Computed values

1. HfP2 (space group P4/nmm): PBEsol net magnetic moment 0.00 μB per atom